First-principles data

Compound	System	Functional	Remark	Result
ZrSi (001)/SiC (110) [F-43m] interface	-	r2SCAN+rVV10 with HSE06 band edges	this method failed a lab check: a barrier's change between two metals on one substrate	n-type Schottky barrier 0.60 eV; p-type Schottky barrier 1.62 eV
palladium contact on GaAs, Pd(001)/GaAs(001), with sulfur on the arsenic site at the interface	1.56×10¹⁴ cm⁻²	DFT-r2SCAN	an idealized interface; this method failed its lab check on Si and Ge	energy at the As site in bulk GaAs relative to the main interface site 1.14 eV; energy on the As site in the eighth atomic layer of GaAs relative to the main interface site 0.93 eV; energy with respect to the main interfacial site when substituting for arsenic in the fourth atomic layer of GaAs 0.48 eV; dopant energy on the As lattice site in the second GaAs atomic layer from the interface, relative to the primary interface site 0.00 eV
P2/c MgWO4(110) on I4/mmm SrO2(001)	-	r2SCAN+rVV10 with HSE06 band edges	-	barrier height for holes going from the film to the substrate -2.15 eV; barrier height for electrons going from the substrate to the film -2.04 eV
Si→As substitution at the Sc₃Si₅(11-20)/Si(001) junction interface	1.12×10¹⁴ cm⁻²	DFT-r2SCAN	an idealized interface; this method failed its lab check	Schottky barrier height for electrons 0.10 eV; p-type Schottky barrier height 0.67 eV